DFT results

[HSE06 at r2SCAN's lattice] 4H-SiC (space group P63mc), Mg on Si's site next to interstitial C, 4H polytype, charge -2, Cs symmetry: C-C bond distance at the defect site = 1.329 Å